DFT results

transition-state theory on HSE06-D3(BJ)//r2SCAN+rVV10 gives the reaction O-H* + HfCp(OMe)3 → O-Hf(C5H5)(OMe)2* + MeOH (HfCp(OMe)3 = (cyclopentadienyl)trimethoxohafnium) on amorphous TiO2 with 4.1×10¹⁴ OH/cm² (at a gas pressure of 10 Pa, in a 1.46 nm² simulation cell) (remark: not checked against measurements; one patch of a glass that a learned potential made; with estimated vibrations) an Ea,des of the gaseous product at 250 °C (Arrhenius) of 1.16 eV and a common logarithm of k_des in s⁻¹ for the volatile product at 250 °C of 7.2. transition-state theory on HSE06-D3(BJ)//r2SCAN+rVV10 predicts that the reaction [C5H7O2]* + TiCl4 → Cl* + [C5H7O2]TiCl3 at a full inhibitor layer of acetylacetone (enol) (bound by Hacac + NH2* → C5H7O2* + NH3; 3.4 per nm²) on non-crystalline Si3N4 with 4.3 surface NH2 and 4.3 surface NH per square nanometer (at a gas pressure of 10 Pa, in a 1.16 nm² simulation cell) (remark: not checked against measurements; its edge-sharing tetrahedra may be unusually reactive; one patch of a glass that a learned potential made; the slab has a lower form; with estimated vibrations) has an Ea,des of the gaseous product at 250 °C (Arrhenius) of 0.92 eV and a common logarithm of k_des in s⁻¹ for the volatile product at 250 °C of 10.5. transition-state theory on ωB97M-V//r2SCAN+rVV10 gives the reaction Ru(C5H5)* + H2 → RuH* + CpH on methylated amorphous SiO2 (a model of SiOCH), with 2.8 Si-CH3 and 1.4 OH per nm², carrying the product of O-H* + RuCp2 → O-Ru(C5H5)* + CpH (at a gas pressure of 10 Pa, in a 1.45 nm² simulation cell) (remark: not checked against measurements; one patch of a glass that a learned potential made; the slab may have a lower form; with estimated vibrations) an Ea,des of the gaseous product at 250 °C (Arrhenius) of 2.52 eV and a common logarithm of k_des in s⁻¹ for the volatile product at 250 °C of -5.7. transition-state theory on optB88-vdW//r2SCAN+rVV10 gives the reaction C4H10N* + H2O → BuNH2 + OH* at a full inhibitor layer of butylamine (bound by BuNH2 → C4H10N* + ½ H2; 2.5 per nm²) on clean Ru(0001) surface (at a gas pressure of 10 Pa, in a 1.57 nm² simulation cell) (remark: r2SCAN+rVV10 missed its lab check on layers' densities and losses) an Ea,des of the gaseous product at 250 °C (Arrhenius) of 1.21 eV and a common logarithm of k_des in s⁻¹ for the volatile product at 250 °C of 6.1.